{"formula": "gaseous MoI4", "case": "10 Pa in 100 Pa of N2", "xc": "ωB97M-V//PBE0-D3(BJ)", "remark": "not checked against measurements; a ground state's spin is unsure", "log10 of the equilibrium fraction of formula units that are monomers (100 °C)": 0.0, "log10 of the equilibrium fraction of formula units that are monomers (200 °C)": 0.0, "log10 of the equilibrium fraction of formula units that are monomers (300 °C)": 0.0, "log10 of the equilibrium fraction of formula units that are monomers (400 °C)": 0.0}
{"formula": "gaseous Al(N(CH3)2)3", "case": "10 Pa in N2 diluent (100 Pa)", "xc": "r²SCAN-D4//PBE0-D3(BJ)", "remark": "not checked against measurements", "log10 of the equilibrium fraction of formula units that are monomers (100 °C)": -6.5, "log10 of the equilibrium fraction of formula units that are monomers (200 °C)": -3.6, "log10 of the equilibrium fraction of formula units that are monomers (300 °C)": -1.7, "log10 of the equilibrium fraction of formula units that are monomers (400 °C)": -0.5}
{"formula": "gaseous Al(CH3)2Cl", "case": "10 Pa in N2 diluent (100 Pa)", "xc": "r²SCAN-D4//PBE0-D3(BJ)", "remark": "not checked against measurements", "log10 of the equilibrium fraction of formula units that are monomers (100 °C)": -2.1, "log10 of the equilibrium fraction of formula units that are monomers (200 °C)": -0.3, "log10 of the equilibrium fraction of formula units that are monomers (300 °C)": 0.0, "log10 of the equilibrium fraction of formula units that are monomers (400 °C)": 0.0}
{"formula": "gaseous MoCl4", "case": "10 Pa in N2 diluent (100 Pa)", "xc": "r²SCAN-D4//PBE0-D3(BJ)", "remark": "not checked against measurements; a ground state's spin is unsure", "log10 of the equilibrium fraction of formula units that are monomers (100 °C)": 0.0, "log10 of the equilibrium fraction of formula units that are monomers (200 °C)": 0.0, "log10 of the equilibrium fraction of formula units that are monomers (300 °C)": 0.0, "log10 of the equilibrium fraction of formula units that are monomers (400 °C)": 0.0}
{"formula": "gaseous MoO2Br2", "case": "10 Pa in 100 Pa of N2", "xc": "CCSD(T)//PBE0-D3(BJ)", "remark": "not checked against measurements", "log10 of the equilibrium fraction of formula units that are monomers (100 °C)": 0.0, "log10 of the equilibrium fraction of formula units that are monomers (200 °C)": 0.0, "log10 of the equilibrium fraction of formula units that are monomers (300 °C)": 0.0, "log10 of the equilibrium fraction of formula units that are monomers (400 °C)": 0.0}
{"formula": "gaseous WO2Cl2", "case": "10 Pa in N2 diluent (100 Pa)", "xc": "PBE0-D3(BJ)", "remark": "not checked against measurements", "log10 of the equilibrium fraction of formula units that are monomers (100 °C)": 0.0, "log10 of the equilibrium fraction of formula units that are monomers (200 °C)": 0.0, "log10 of the equilibrium fraction of formula units that are monomers (300 °C)": 0.0, "log10 of the equilibrium fraction of formula units that are monomers (400 °C)": 0.0}
{"formula": "gaseous Al(CH3CH(CH2)CH3)3", "case": "10 Pa in N2 diluent (100 Pa)", "xc": "r²SCAN-D4//PBE0-D3(BJ)", "remark": "not checked against measurements", "log10 of the equilibrium fraction of formula units that are monomers (100 °C)": 0.0, "log10 of the equilibrium fraction of formula units that are monomers (200 °C)": 0.0, "log10 of the equilibrium fraction of formula units that are monomers (300 °C)": 0.0, "log10 of the equilibrium fraction of formula units that are monomers (400 °C)": 0.0}
{"formula": "gaseous TaI5", "case": "10 Pa in N2 diluent (100 Pa)", "xc": "PBE0-D3(BJ)", "remark": "not checked against measurements", "log10 of the equilibrium fraction of formula units that are monomers (100 °C)": 0.0, "log10 of the equilibrium fraction of formula units that are monomers (200 °C)": 0.0, "log10 of the equilibrium fraction of formula units that are monomers (300 °C)": 0.0, "log10 of the equilibrium fraction of formula units that are monomers (400 °C)": 0.0}